Simulation summary

cubic GaAs (F-43m), knocked-on arsenic atom, bonded to 4 Ga, 144-atom cell at 0 K, kicked about 3° off [111], 68° from pointing at a bonded neighbour, on a line that passes 2.1 Å from the Ga atom 4.2 Å ahead, one trajectory after a recoil of 11.9 eV
functional: r²SCAN molecular dynamics
number of vacant As sites left: 1
number of vacant Ga sites left: 0.00
number of atoms left out of place (interstitial, shifted or on another element's site): 2
number of atoms that took a like atom's site: 0.00
final distance of the struck atom from its site: 4.2 Å